DFT results

| formula | method | remark | result |
|---|---|---|---|
| bond cleavage in MoO2(NH3)Br2* yielding MoO2(NH2)Br2* and H* on the Mo/N-terminated (001) facet of β-phase Mo2N | rev-vdW-DF2 | this method missed its lab check; a much lower path may exist | activation barrier from the adsorbed reactant 1.97 eV |
| reaction Mo((CH3)3CN)2(N(CH3)2)2* → Mo(CH3C(CH2)(CH3)N)((CH3)3CN)(N(CH3)2)2* + H* on Si-terminated hexagonal MoSi2(10-11) | rev-vdW-DF2 | this method missed its lab check; a lower path, on which other bonds change too, may exist | activation barrier from the adsorbed reactant 1.56 eV; energy of the transition state relative to the gas-phase reactant -0.79 eV |
| CF2C(O)CHC(CF3)O(ads) → CF2C(O)CHC(CF2)O(ads) + F(ads) on the Cu(111) surface | rev-vdW-DF2 | this method missed its lab check | activation barrier from the adsorbed reactant 0.85 eV |
| transfer of C2H4 from adsorbed Ir(C2H4) to the Ir(211) surface, leaving an Ir adatom | RPBE//rev-vdW-DF2 | - | activation barrier from the adsorbed reactant 0.84 eV |